[SCAN] MnAlPb (Pnma): net magnetization = 1.15 μB per atom
[PBEsol] monoclinic cesium gold fluoride CsAuF₅ (C2/m): electronic density of states near the Fermi level (within about 0.2 eV) = 0.059 states/eV per atom, Hill shear modulus = 9.35 GPa, VRH Young's modulus = 23.86 GPa, Poisson's ratio (Voigt–Reuss–Hill average) = 0.276, polycrystalline longitudinal elastic wave velocity vl = 2.364 km s⁻¹, vt (polycrystal) = 1.314 km s⁻¹
[PBEsol] Zr2Bi (I4/mmm): formation enthalpy = -0.41 eV/atom
[BEEF-vdW] trigonal HgZn₅S₃Se₃ (P3m1): formation enthalpy = -0.64 eV/atom